hexagonal YNbSe$_{2}$Te$_{2}$ [P$\bar{6}$m2, hexagonal] | rev-vdW-DF2 | formation energy: -0.80 eV/atom